DFT-r2SCAN run on tetragonal Rb2AmO4 [I4/mmm] finished: formation energy = -2.1 eV per atom
r2SCAN shifted to the HSE06 gap run on monoclinic Sr2Cd(BO3)2 [C2/m] finished: refractive index at long wavelengths = 1.75, electronic permittivity = 3.08, refractive index at 589 nm = 1.77, birefringence at long wavelengths = 0.050, birefringence at 589 nm = 0.051, Abbe number = 57
r2SCAN+rVV10 run on triclinic In2SiSe3 [P-1] finished: bulk over shear modulus = 1.93, longitudinal sound speed = 2.53 km/s, transverse sound speed = 1.40 km/s, mean sound speed = 1.56 km/s, Debye temperature = 154 K, minimum lattice thermal conductivity = 0.32 W/(m K)
DFT-r2SCAN run on Ba2Ag12In7 [P-6] finished: electrons per atom (filled shells, In 5p) = 2.5, band centre from the Fermi level (filled shells, In 5p) = -2.80 eV
r2SCAN+rVV10 run on monoclinic Cs3YTh2S6 [C2/m] finished: resistivity times mean free path along worst axis = 66.0 ×10⁻¹⁶ Ω m²
r2SCAN+rVV10 run on monoclinic Y4SnSbTe2 [P2/m] finished: states at Fermi level with spin-orbit coupling = 0.25 per eV per atom
DFT-r2SCAN run on tetragonal La2Cu3Ga4Sn [P-4m2] finished: unscreened plasma energy of free electrons = 4.56 eV, least unscreened plasma energy over polarisations = 3.23 eV, lowest plasmon = 13.29 eV, plasmonic quality −ε1/ε2 at 633 nm = 0.00, sunlight absorbed by an opaque piece = 41 %, daylight through a 10 nm film = 22 %
DFT-r2SCAN run on orthorhombic Mo12Ga2AlSi [Pmmm] finished: elastic constant (C11) = 468 GPa, elastic constant (C12) = 135 GPa, elastic constant (C13) = 136 GPa, elastic constant (C22) = 469 GPa, elastic constant (C23) = 136 GPa, elastic constant (C33) = 468 GPa
r2SCAN+rVV10 run on tetragonal Tl2OsBr6 [I4/mmm] finished: density = 6.79 g/cm³
r2SCAN+rVV10 run on orthorhombic Sr2ScInSe5 [Cmc21] finished: bulk over shear modulus = 1.77, longitudinal sound speed = 3.94 km/s, transverse sound speed = 2.24 km/s, mean sound speed = 2.49 km/s, Debye temperature = 248 K, minimum lattice thermal conductivity = 0.53 W/(m K)
DFT-r2SCAN run on Gd2AgHg [Fm-3m] finished: unscreened plasma energy of free electrons = 3.15 eV, lowest plasmon = 11.37 eV, sunlight absorbed by an opaque piece = 45 %, daylight through a 10 nm film = 32 %, mean interband ε2 from 800 to 2500 nm = 31
r2SCAN+U run on trigonal KNaWF6 [P-31c] finished: electrons per atom (filled shells, K 3p) = 6.0, band centre from the valence band top (filled shells, K 3p) = -12.34 eV, electrons per atom (filled shells, W 5d) = 3.3, band centre from the valence band top (filled shells, W 5d) = -4.02 eV, electrons per atom (filled shells, F 2p) = 5.6, band centre from the valence band top (filled shells, F 2p) = -4.92 eV
DFT-r2SCAN run on ReIr3 [P63/mmc] finished: wavelength (dip in reflectance) = 690 nm, reflectance (dip in reflectance) = 56 %
DFT-r2SCAN run on monoclinic SnGe2O6 [C2/c] finished: shear modulus = 50.4 GPa, Young's modulus = 124 GPa, Poisson ratio = 0.23, density = 5.00 g/cm³, hydrostatic bulk modulus = 77.0 GPa, universal anisotropy index = 0.30
DFT-HSE06 run on monoclinic NaLi3U2Se6 [C2/m] finished: theoretical band gap = 1.9 eV
r2SCAN+U run on tetragonal Ac4NiGa3O12 [I4/mmm] finished: field gradient Vzz (Ni) = 8.79 ×10²¹ V/m², field gradient's asymmetry (Ni) = 0.00, quadrupole coupling size (Ni) = 34.4 MHz, highest NQR line (Ni) = 17.2 MHz, field gradient Vzz (Ac) = -2.79 ×10²¹ V/m², field gradient's asymmetry (Ac) = 0.76
DFT-r2SCAN run on rhombohedral AgSb(SO4)2 [R-3] finished: energy above hull = 52 meV/atom, cohesive energy = 4.05 eV/atom, density = 4.55 g/cm³, formation energy with spin-orbit coupling = -1.210 eV/atom
r2SCAN+rVV10 shifted to the HSE06 gap run on monoclinic CsLiPuCl5 [C2/c] finished: refractive index at long wavelengths = 1.61, electronic permittivity = 2.60, refractive index at 589 nm = 1.63, birefringence at long wavelengths = 0.018, birefringence at 589 nm = 0.017, Abbe number = 44
DFT-r2SCAN run on triclinic Ge3Si13 [P1] finished: hole mass (at 17° from the normal to the bc plane) = 0.30 m_e, hole mass (at 15° from b) = 0.33 m_e, hole mass (at 16° from c) = 0.36 m_e
DFT-r2SCAN run on tetragonal EuAu2AlSi [P4/nmm] finished: formation energy = -0.7 eV per atom
DFT-r2SCAN run on monoclinic Ca2Pt2In3Sn [Cm] finished: plasma frequency = 4.60 eV, rms Fermi velocity = 7.51 ×10⁵ m/s, resistivity times mean free path = 18.4 ×10⁻¹⁶ Ω m², lowest plasma frequency = 4.14 eV, highest plasma frequency = 4.98 eV, resistivity times mean free path along best axis = 15.8 ×10⁻¹⁶ Ω m²
r2SCAN+rVV10 run on orthorhombic AlCrSe3 [Cmc21] finished: elastic constant (C11) = 116 GPa, elastic constant (C12) = 17.5 GPa, elastic constant (C13) = 35.0 GPa, elastic constant (C22) = 42.1 GPa, elastic constant (C23) = 12.6 GPa, elastic constant (C33) = 131 GPa
r2SCAN+rVV10 shifted to the HSE06 gap run on triclinic Na2Ir(OH)6 [P-1] finished: refractive index at long wavelengths = 1.77, electronic permittivity = 3.15, refractive index at 589 nm = 1.86, birefringence at long wavelengths = 0.093, birefringence at 589 nm = 0.135, onset of direct absorption at 1 per μm = 2.10 eV
r2SCAN + spin-orbit coupling run on monoclinic RbCdPO4 [P21/m] finished: valence spin splitting = 0.00 meV, valence spin splitting coefficient α = 0.00 eV Å, conduction spin splitting = 0.00 meV, conduction spin splitting coefficient α = 0.00 eV Å